First-principles data

## ordered Ta5Ge1.5Si1.5 [Fmm2, orthorhombic]
MACE-MPA-0 (machine-learned potential) results
VRH shear modulus G: 128.0 GPa
Young's modulus E in the Hill approximation: 328.3 GPa
VRH Poisson's ratio: 0.282
polycrystalline longitudinal elastic wave velocity v_l: 5.578 km/s
isotropic aggregate V_S: 3.073 km/s
Debye temperature from elastic wave velocities: 403.3 K

## InGa3Te2Se2 [P3m1, trigonal]
DFT-LDA results
remark: doubtful
VRH shear modulus G: 17.24 GPa
Young's modulus E in the Hill approximation: 43.35 GPa
elastic stiffness coefficient c11: 79.89 GPa
elastic stiffness coefficient c12: 24.22 GPa
elastic stiffness coefficient c13: 14.06 GPa
elastic stiffness coefficient c33: 32.46 GPa

## Ru4GeSi3 [R3]
MACE-MPA-0 (machine-learned potential) results
VRH shear modulus G: 107.2 GPa
Young's modulus E in the Hill approximation: 266.0 GPa
elastic stiffness coefficient c11: 341.5 GPa
elastic stiffness coefficient c12: 110.4 GPa
elastic stiffness coefficient c13: 73.08 GPa
elastic stiffness coefficient c33: 341.1 GPa

## double perovskite Ba2ScNbO6
DFT (PBEsol) results
VRH shear modulus G: 98.61 GPa
Young's modulus E in the Hill approximation: 245.6 GPa
VRH Poisson's ratio: 0.245
polycrystalline longitudinal elastic wave velocity v_l: 6.892 km/s
isotropic aggregate V_S: 4.005 km/s